| compound | method | remark | interfacial work of separation [J m⁻²] |
|---|---|---|---|
| P63/mmc Pr(0001) on C2/c Lu2SiO5(11-1) | r2SCAN+rVV10 | this method failed a lab check: work of separation | 1.35 |